We ran PBEsol on Ca4AsSbO (I4mm) (-0.8% biaxial strain in the (100) plane) and found that its lowest q = 0 optical phonon frequency ν_opt (minus sign if imaginary) is 88.85 cm^-1.